DFT results

crystal  space group  system  method  remark  result
SiH2I2 adsorbate on Ru/Si-terminated RuSi(110) in the CsCl structure  -  -  rev-vdW-DF2  this method missed its lab check on binding energies  free energy of adsorption with harmonic vibrational contributions at 200 °C and 10 Pa -0.61 eV; free energy of adsorption with harmonic vibrational contributions at 300 °C and 10 Pa -0.34 eV; free energy of adsorption with harmonic vibrational contributions at 400 °C and 10 Pa -0.08 eV
TiCl4 on fluorinated alpha-Al2O3(0001) with 15.3 bridge-bonded F per nm²  -  0.73 intact molecules per nm²  RPA@PBEsol//r2SCAN+rVV10  not checked against measurements  Ead (negative values indicate attraction to the surface) -0.24 eV
a-HfO2/a-InGaZn4O7 stack  -  O atom (bonded to 4 Hf at 2.05 to 2.63 Å; 1.7 Å into the amorphous HfO2 from the interface) in a stack  HSE06 ΔSCF  atoms' shifts narrowly missed their lab check; one small model of the interface; includes this model's interface dipole  O 1s core-electron binding energy shift (ΔCEBE), with the a-InGaZn4O7 interior average set to zero -0.14 eV
Al (single atom) / free-standing pristine 1L 1T-PtS2  -  -  rev-vdW-DF2 on r2SCAN+rVV10 geometries  the same calculation in r2SCAN+rVV10 missed its lab check  E_ads at the most favorable site, referenced to the isolated atom, positive for binding 4.19 eV; transition-state energy relative to the isolated atom, for passage through the sheet -1.69 eV
native oxide of molybdenum, modeled as amorphous MoO3 with 4.1 OH per nm²  -  reaction O-H* + Hf(NEtMe)4 → O-Hf(NEtMe)3* + HNEtMe (Hf(NEtMe)4 = tetrakis(ethylmethylamido)hafnium), in-plane cell area 1.46 nm²  r2SCAN+rVV10  one patch of a glass that a learned potential made  Hf–O bond length of the newly formed bond in the product 2.06 Å
HCOO/Ru(0001)  -  slab cell with a surface area of 1.02 nm²  optB88-vdW//rev-vdW-DF2  -  mean formation energy per adsorbate at 1.0 per nm², referenced to H2O(g), CH4(g) and H2(g) 0.54 eV; mean formation energy per adsorbate at 4.9 per nm², referenced to H2O(g), CH4(g) and H2(g) 0.40 eV; mean formation energy per adsorbate at 5.9 per nm², referenced to H2O(g), CH4(g) and H2(g) 0.38 eV; mean formation energy per adsorbate at 6.9 per nm², referenced to H2O(g), CH4(g) and H2(g) 0.37 eV; mean formation energy per adsorbate at 7.9 per nm², referenced to H2O(g), CH4(g) and H2(g) 0.37 eV; mean formation energy per adsorbate at 8.8 per nm², referenced to H2O(g), CH4(g) and H2(g) 0.74 eV
cubic rhodium silicide (RhSi)  P213, #198  free-standing [100] NW (diameter 0.84 nm), Rh10Si10 per period, 20 atoms in total  PBEsol on rescaled r2SCAN geometries  -  density of states at the Fermi level 0.446 states/(eV atom)
bond scission in a free In(O2CH)2 molecule to form In(O2CH) and O2CH  -  -  r2SCAN-D4//ωB97X-D3(BJ)  not checked against measurements  0 K bond dissociation energy 2.15 eV
an O vacancy in amorphous In-Ga-Zn oxide (In:Ga:Zn = 1:3:2)  -  168-atom sample no. 1  HISS + transition-state theory with r2SCAN prefactors  a learned potential made the glass; not checked against measurements; corrected for the glass's own relaxation  common logarithm of the defect's effective diffusion coefficient in cm² s⁻¹, 100 °C, EF = EC, trapping at charge 0 included -28.3; common logarithm of the defect's effective diffusion coefficient in cm² s⁻¹, 200 °C, EF = EC, trapping at charge 0 included -22.5; common logarithm of the defect's effective diffusion coefficient in cm² s⁻¹, 300 °C, EF = EC, trapping at charge 0 included -18.8; common logarithm of the defect's effective diffusion coefficient in cm² s⁻¹, 400 °C, EF = EC, trapping at charge 0 included -16.2
gas-phase dissociation SiH2(NMe3) → SiH(NMe3) + H  -  -  B2GP-PLYP-D3(BJ)//ωB97X-D3(BJ)  not checked against measurements  0 K bond dissociation energy 3.24 eV
wurtzite aluminum nitride  -  vacancy–B defect pair (V_Al–B_Al), charge -2, spin 1/2, about C1 symmetry, nucleus: Al with 4 N at 1.88 to 1.90 Å, 4.65 Å from the atom with the most spin  PBEsol on HSE06 geometries  the isotropic part lacks core polarization  a_iso(²⁷Al) 4.76 MHz; ²⁷Al dipolar hyperfine coupling b (A∥ = a_iso + 2b) 0.84 MHz
parallel H-MoTe2 homobilayer along the lateral displacement pathway from AbA BcB to AbA CaC  -  out-of-plane pressure of 1 GPa, stacking labeled bottom to top, anions in uppercase  rev-vdW-DF2  not checked against measurements; sensitive to the choice of valence shells  shear domain wall energy (Frenkel-Kontorova model) 1.094 eV/nm; line energy of a tensile domain wall in the Frenkel-Kontorova model 1.753 eV/nm; width of a tensile domain wall in the Frenkel–Kontorova model 4.36 nm
fluorosilicate glass (SiOF) with 7% F (modelled as Si36F8O68)  -  one Cl2 molecule, at one cell's lowest site, centred 2.92 Å from the nearest atom of the undisturbed glass, closest contact Cl to O 3.16 Å, at rest  r2SCAN+rVV10  the glass is a bond-switching model  largest harmonic wavenumber of the guest species with the host immobilized 550 1/cm; harmonic vibrational frequency of the guest's 2nd highest mode with the glass atoms frozen 120 1/cm; harmonic vibrational frequency of the guest's 3rd highest mode with the glass atoms frozen 90 1/cm; 4th highest harmonic frequency of the guest (host atoms fixed) 80 1/cm; 5th highest harmonic frequency of the guest (host atoms fixed) 50 1/cm; 6th highest harmonic frequency of the guest (host atoms fixed) 40 1/cm
InGaZnO4 (amorphous, low density, 5.24 g/cm³)  -  O atom (neighbours Ga at 1.87 Å (which has 3 O), Ga at 2.01 Å (5 O), In at 2.02 Å (4 O); 3.29 Å from the defect) at an O vacancy (charge +1; the missing O was bonded to 1 Ga and 3 Zn; nearest metals Ga at 1.8 Å, Zn at 2.5 Å, Zn at 2.5 Å, Zn at 2.7 Å and Zn at 3.7 Å)  LAK on r2SCAN geometries  not checked against measurements; a learned potential made the glass; this form is never the stable one in HSE06  Fermi contact coupling A_iso of ¹⁷O -56.8 MHz; ¹⁷O hyperfine principal value (smallest in magnitude) -47.2 MHz; ¹⁷O hyperfine tensor eigenvalue of second-largest magnitude -47.8 MHz; principal value of A(¹⁷O) with the largest magnitude -75.4 MHz
monoclinic hafnia  -  O monovacancy (V_O), O site, CN = 4 (Hf), d_avg = 2.20 Å, M = 1 μB (q = +1), 0 μB (q = 0), metastable at q = +1  DFT (r2SCAN)  -  mass-weighted displacement ΔQ between charge states +1 and 0 2.87 amu^½ Å; largest single-atom relaxation between charge states +1 and 0 0.10 Å
vapor-phase conversion of IrF6 and SiH2I2 into IrF5I and SiH2FI by exchange of ligands  -  -  PBE0-D3(BJ)//ωB97X-D3(BJ)  not checked against measurements; one step's saddle wasn't found in DFT; strong spin-orbit coupling is left out  transition-state enthalpy at 298 K (relative to the separated reactants, quartet path, step 2 of 2) -21.5 kJ/mol